Calculated properties

ordered Sn0.5Ge0.25Si0.25 (space group P-6m2, no. 187) by PET-OMAD-S (machine-learned potential) → lowest optical phonon at the zone centre (negative if imaginary) 31.51 cm⁻¹